Calculated properties

r2SCAN+rVV10 run on polar orthorhombic (Pca21) HfO2 with Na on 6.25% of the cation sites and compensating vacancies on 4.69% of the O sites, stress-free, one quasi-random Hf30Na2O61 cell, single domain, axis 1 the long one and 3 along the polarization as counted from fluorite (remark: not checked against measurements) finished: piezoelectric stress coefficient e31 = 1.02 C/m², piezoelectric stress coefficient e32 = -1.00 C/m², piezoelectric stress coefficient e15 = 0.26 C/m², piezoelectric stress coefficient e24 = 0.83 C/m²
DFT (r2SCAN) run on polar orthorhombic (Pca21) Hf0.5Zr0.5O2 with Ga on 6.25% of the cation sites and P on 6.25% of the cation sites, stress-free, one quasi-random Hf14Zr14Ga2P2O64 cell, single domain, axis 1 the long one and 3 along the polarization as counted from fluorite (remark: not checked against measurements) finished: piezoelectric stress coefficient e31 = -2.75 C/m², piezoelectric stress coefficient e32 = -2.15 C/m², piezoelectric stress coefficient e15 = -0.40 C/m², piezoelectric stress coefficient e24 = 0.44 C/m²